Relaxed structures from a DFT study of N at the Σ3 (112)[1-10] symmetric tilt grain boundary (coherent twin) in bcc W

They can include metastable forms and reference structures, such as a clean host or a free molecule. Learned potentials proposed many of the starting structures, and made any amorphous part.

A bicrystal and its third vector (NW120), relaxed in r2SCAN:
121
Lattice="8.9633 0 0 4.4816 8.2333 0.0001 0 0.0002 26.124" pbc="T T T"
W 4.479 0.48 0
W 8.962 0.48 0
W 4.479 3.225 0
W 8.961 3.225 0
W 4.478 5.969 0
W 8.962 5.969 0
W 2.238 2.289 1.372
W 6.72 2.286 1.372
W 6.72 5.031 1.37
W 11.202 5.031 1.371
W 6.72 7.777 1.37
W 11.202 7.776 1.373
W 4.48 1.379 2.634
W 8.96 1.379 2.634
W 4.479 4.123 2.633
W 8.961 4.123 2.633
W 4.48 6.868 2.633
W 8.96 6.868 2.633
W 2.238 0.45 3.934
W 6.72 0.449 3.932
W 2.238 3.192 3.931
W 6.72 3.194 3.935
W 6.72 5.937 3.934
W 11.202 5.937 3.934
W 4.48 2.281 5.221
W 8.96 2.281 5.221
W 4.478 5.026 5.221
W 8.961 5.026 5.221
W 4.479 7.771 5.221
W 8.961 7.771 5.221
W 2.238 1.369 6.515
W 6.72 1.37 6.524
W 2.238 4.111 6.52
W 6.72 4.115 6.52
W 6.72 6.856 6.517
W 11.201 6.862 6.517
W 4.479 0.456 7.815
W 8.961 0.456 7.815
W 4.48 3.204 7.816
W 8.959 3.204 7.816
W 4.479 5.948 7.815
W 8.961 5.948 7.815
W 2.238 2.281 9.112
W 6.72 2.29 9.112
W 6.72 5.034 9.11
W 11.201 5.049 9.087
W 6.72 7.768 9.093
W 11.201 7.785 9.112
W 4.482 1.362 10.404
W 8.957 1.362 10.404
W 4.484 4.111 10.402
W 8.955 4.111 10.402
W 4.481 6.85 10.414
W 8.958 6.85 10.414
W 2.238 3.313 11.579
W 2.238 0.402 11.652
W 6.72 0.463 11.686
W 6.72 3.177 11.702
W 6.72 5.921 11.687
W 11.201 5.971 11.674
N 2.238 1.938 13.062
W 4.45 2.207 13.062
W 8.99 2.207 13.062
W 4.475 4.989 13.062
W 8.964 4.989 13.062
W 4.455 7.692 13.062
W 8.984 7.692 13.062
W 6.72 0.464 14.438
W 6.719 3.177 14.422
W 6.72 5.921 14.437
W 11.201 5.972 14.449
W 2.238 0.403 14.473
W 2.238 3.314 14.545
W 4.482 1.362 15.72
W 8.957 1.362 15.72
W 4.484 4.112 15.721
W 8.955 4.112 15.721
W 4.481 6.851 15.71
W 8.958 6.851 15.71
W 2.238 2.282 17.011
W 6.72 2.291 17.011
W 6.72 5.035 17.013
W 11.201 5.05 17.037
W 6.72 7.768 17.031
W 11.201 7.786 17.012
W 4.479 0.456 18.309
W 8.961 0.456 18.309
W 4.48 3.205 18.308
W 8.959 3.205 18.308
W 4.479 5.949 18.309
W 8.961 5.949 18.309
W 2.238 1.37 19.609
W 6.72 1.371 19.6
W 2.238 4.112 19.604
W 6.72 4.115 19.604
W 6.72 6.857 19.607
W 11.201 6.863 19.607
W 4.48 2.282 20.902
W 8.96 2.282 20.902
W 4.478 5.027 20.903
W 8.961 5.027 20.903
W 4.479 7.772 20.902
W 8.961 7.772 20.902
W 6.72 0.45 22.191
W 2.238 0.45 22.189
W 2.238 3.193 22.193
W 6.72 3.195 22.189
W 6.72 5.937 22.189
W 11.201 5.938 22.189
W 4.48 1.38 23.49
W 8.96 1.38 23.49
W 4.479 4.124 23.491
W 8.961 4.124 23.491
W 4.48 6.868 23.491
W 8.96 6.868 23.491
W 2.238 2.29 24.751
W 6.72 2.287 24.752
W 6.72 5.032 24.754
W 11.202 5.032 24.753
W 6.72 7.778 24.753
W 11.202 7.777 24.751

A bicrystal and its third vector (NW60), relaxed in r2SCAN:
61
Lattice="4.4816 2.7444 0 -4.4816 5.4888 -0.0001 0 -0.0002 26.1584" pbc="T T T"
W -0.003 0.481 0
W 0.001 3.225 0
W 0 5.97 0
W 2.239 2.289 1.372
W -2.241 5.034 1.371
W 2.239 5.033 1.37
W -0.001 1.382 2.63
W -0.002 4.126 2.63
W 0.001 6.87 2.631
W -2.242 3.196 3.932
W 2.24 3.198 3.93
W -2.242 5.943 3.929
W 0 2.287 5.218
W 0 5.032 5.217
W -0.001 7.776 5.217
W 2.241 1.375 6.511
W -2.241 4.119 6.511
W 2.24 4.118 6.517
W 0.001 0.463 7.808
W -0.001 3.207 7.81
W -0.002 5.949 7.81
W 2.243 2.289 9.109
W -2.242 5.032 9.094
W 2.24 5.052 9.089
W 0 1.375 10.396
W -0.003 4.12 10.411
W 0.001 6.856 10.405
W 2.249 3.307 11.592
W -2.231 3.216 11.699
W -2.252 5.9 11.667
N 2.231 1.934 13.079
W 0.034 2.188 13.08
W 0.032 4.936 13.08
W -0.046 7.629 13.08
W -2.23 3.215 14.46
W -2.252 5.898 14.492
W 2.249 3.306 14.568
W -0.003 4.118 15.748
W 0 1.373 15.764
W 0.001 6.854 15.754
W 2.243 2.287 17.05
W -2.242 5.031 17.066
W 2.24 5.051 17.071
W -0.001 3.205 18.35
W -0.002 5.947 18.349
W 0.001 0.461 18.351
W 2.242 1.372 19.648
W -2.241 4.117 19.648
W 2.24 4.116 19.642
W 0 2.284 20.941
W 0 5.03 20.942
W -0.001 7.774 20.943
W -2.241 3.194 22.227
W 2.24 3.196 22.23
W -2.242 5.941 22.23
W 0 1.38 23.529
W -0.002 4.124 23.529
W 0.001 6.868 23.528
W 2.239 2.287 24.788
W -2.241 5.031 24.789
W 2.239 5.031 24.79

A bicrystal and its third vector (NW20), relaxed in r2SCAN:
21
Lattice="4.4816 0 0 0 2.7444 0.0001 -0.0001 0.0007 26.4718" pbc="T T T"
W 4.48 0.49 0
W 2.239 2.299 1.367
W 4.48 1.39 2.635
W 2.239 0.467 3.936
W 4.48 2.3 5.226
W 2.238 1.387 6.516
W 4.479 0.467 7.819
W 2.238 2.304 9.097
W 4.478 1.386 10.433
W 2.237 0.477 11.647
N 2.241 1.888 13.236
W 4.477 2.001 13.235
W 2.237 0.476 14.825
W 4.478 1.385 16.039
W 2.237 2.303 17.374
W 4.478 0.466 18.652
W 2.238 1.387 19.955
W 4.479 2.299 21.246
W 2.239 0.466 22.536
W 4.48 1.389 23.837
W 2.239 2.297 25.104
